First-principles data

## ordered Hf₀.₅Zr₀.₅S₁.₅Se₀.₅ [Pm, no. 6]
PBE+D3(BJ) results
theoretical Eg^dir: 0.773 eV